First-principles data

SeTeZn₂ (space group R3m) was studied in DFT (PBE), where its CBM effective mass equals 0.08 m_e. Hf4SSe7 (space group Cm) was studied in DFT (PBE) (remark: doubtful: the gap is so narrow that the bands may be inverted), where its CBM effective mass equals 0.42 m_e. GeSi (space group Cm) (under biaxial strain of +2% in the (001) plane) was studied in r²SCAN+rVV10, where its CBM effective mass equals 0.20 m_e. Mg₂O₆TiZr (space group I4/m) was studied in DFT (PBEsol), where its CBM effective mass equals 0.36 m_e. Sc2Ga2Al3N7 (space group Cm) was studied in PW91 (remark: doubtful), where its CBM effective mass equals 0.56 m_e. BaHfO₆SnSr (space group F4̄3m) was studied in DFT (PBE), where its CBM effective mass equals 0.35 m_e. MoSSe (space group Cm) (under biaxial strain of +1% in the (100) plane) was studied in GFN1-xTB (tight binding) (remark: doubtful: it relaxed to a cell whose proportions differ from the given one's by over 8%), where its CBM effective mass equals 0.85 m_e. Li₂NbO₆Ta (space group R3) (uniaxial [0001] strain of +2%, laterally clamped) was studied in DFT (PBEsol), where its CBM effective mass equals 1.23 m_e. Within LAK, GeN₄O₂PbSi₂ (space group P1) is found to have a CBM effective mass of 0.58 m_e. Sr2HfPbO6 (space group Pmm2) was studied in LAK, where its CBM effective mass equals 0.26 m_e. MgO₆Sn₅ (space group P4mm) (under biaxial strain of +0.75% in the (001) plane) was studied in vdW-DF-cx, where its CBM effective mass equals 0.37 m_e. Within r²SCAN+D3(BJ), Na₄O₈SSe (space group F222) (uniaxial [100] strain of -2.4%) is found to have a CBM effective mass of 0.65 m_e. calcite-type magnesium carbonate was studied in DFT (PBE), where its CBM effective mass equals 1.18 m_e. Within DFT (PBE), HfZr3O8 (space group Amm2) (+1.5% biaxial strain in the (001) plane) is found to have a CBM effective mass of 0.82 m_e. GeMg₂O₆Ti (space group R3) (lattice parameters set to Mg₂SnGeO₆ values) was studied in DFT (PBE), where its CBM effective mass equals 1.24 m_e. Within r2SCAN meta-GGA, Sr3HfTiO7 (space group I4mm) (+2% biaxial strain in the (110) plane, other dimensions held) is found to have a CBM effective mass of 0.74 m_e. Within r2SCAN meta-GGA, In2GeSiO7 (space group Cm) is found to have a CBM effective mass of 0.31 m_e. Within DFT-LDA, HfPtS4 (space group P2/m) (-4.5% uniaxial strain along [001], other dimensions held) (remark: doubtful) is found to have a CBM effective mass of 0.39 m_e. CO₆Si₂ (space group C2) was studied in RPBE, where its CBM effective mass equals 0.55 m_e. BaO₆SrZr₂ (space group P4/mmm) (uniaxial [100] strain of -0.8%) was studied in DFT (PBE), where its CBM effective mass equals 0.47 m_e. Within LAK, C₄HfSi₃ (space group P3m1) (remark: doubtful) is found to have a CBM effective mass of 0.85 m_e. wurtzite magnesium telluride (uniaxial [11̄00] strain of +1%) was studied in DFT-LDA, where its CBM effective mass equals 0.16 m_e. Within DFT (PBEsol), Suzuki phase F₈Li₆Mg ((110) in-plane biaxial strain of +2%, no out-of-plane cell relaxation) is found to have a CBM effective mass of 0.73 m_e. AlAsIn₂P₂ (space group P3m1) (lattice parameters set to Ga₂AlP₂As values) was studied in MS2, where its CBM effective mass equals 0.34 m_e.